Q: What does rev-vdW-DF2//r²SCAN+rVV10 give for CO2 adsorbed on dried amorphous SiO2, with strained, exposed Si and 1.4 free OH per nm² (coverage 0.69 per nm², reacted: 1 of its O on 1 Si, its C on 1 O, inserted into a surface bond, and in the surface 1 Si-O bond opened and 1 Si-O bond formed) (remark: the same calculation in r2SCAN+rVV10 missed its lab check; one small patch, and a learned potential made the glass; the surface is metastable, as it has a lower form; other products may be lower)?
A: The reactive adsorption energy from the gas (negative if exothermic) is -0.71 eV.